DFT results

Calculations on the Sb_Mo defect (site 2 of 2) in Mo₃VS₆Se₂ (P6̄m2, no. 187) (1 in every 9 substituted) with PBEsol+DMFT yield a largest lasting moment of a d shell in the paramagnet of 0.527 μB and a largest instantaneous moment of a d shell of 1.834 μB. With optB88-vdW, we obtain for the Sc_Ti defect in TiV₅ (C2/m, no. 12) (1 in every 4 substituted) a density of states within about 0.4 eV of the Fermi level of 1.574 states/eV per atom. With DFT-LDA, we obtain for Ga₃BiSb₂Se₆Te₃ (P31m, no. 157) a calculated band gap of 0.00 eV. Calculations on Mg₂Al₂S₃Te₂ (P3̄m1, no. 164) with HSE06+D3 yield a calculated smallest direct gap of 3.707 eV.